First-principles data

At the TASK level, N on O's site near the interface of SiO2 on the polar faces of Al0.25Ga0.75N (1.2 Å into the amorphous SiO2 from interface 2, the N face, (000-1), of Al0.25Ga0.75N against SiO2, at a site bonded to 2 Si) (remark: one site in one model; a metastable level in HSE06; the same calculation in HSE06 missed its lab check) shows a 0/-1 CTL relative to the Al0.25Ga0.75N VBM of 1.32 eV.

According to HISS, an N dangling bond plus added F (two Si back-bonds) near the Si3N4/Al0.25Ga0.75N polar-face interfaces (1.8 Å inside the a-Si3N4 layer, measured from interface 2 with the N-face (000-1) of Al0.25Ga0.75N) (remark: one site in one model; a lower structure may be missing; the passivant doesn't stay bonded at the defect; the defect moves or rebonds away from this site; a nearby site is lower; a lower state of another sort isn't counted; the same calculation in HSE06 missed its lab check) has a 0/-2 CTL relative to the Al0.25Ga0.75N VBM of 2.07 eV.

At the TASK level, nitrogen on the oxygen site near the Al2O3/Al0.25Ga0.75N(0001) interface (Ga-face (0001) Al0.25Ga0.75N against a-Al2O3, interface 1, 1.0 Å into the amorphous side, local environment 2 Al + 1 Ga) (remark: one site in one model; one charge is only metastable; the glass itself may hold the carrier; a nearby site is lower; a lower state of another sort isn't counted; includes a wider rearrangement of the stack; not converged with the cell's size; the same calculation in HSE06 missed its lab check) shows a +4/+3 CTL relative to the Al0.25Ga0.75N VBM of -0.59 eV.